oxygen-vacancy–sulfur complex near the interface of o-Hf0.5Zr0.5O2(100) grown on a-SiO2, d = 0.3 Å from interface 1, in the o-Hf0.5Zr0.5O2 region | HISS (remark: one site in one model; the passivant doesn't stay bonded at the defect; includes a wider rearrangement of the stack; its depth differs with its charge; the same calculation in HSE06 missed its lab check) | defect charge transition energy (+6/+5) above the valence band edge of orthorhombic Hf0.5Zr0.5O2 1.44 eV